DFT results

Q: What does ωB97X-D3(BJ) give for the protolytic elimination of CH4 from W(CH3)6 + CH3OH to form W(CH3O)(CH3)5 in the gas phase?
A: The W-O distance (new bond in the first product) is 1.86 Å, the W-O Mayer bond order (new bond in the first product) is 1.13, the Hirshfeld charge on the W in the first product is 0.66 e, the H-C distance (new bond in the second product) is 1.10 Å and the H-C Mayer bond order (new bond in the second product) is 1.00.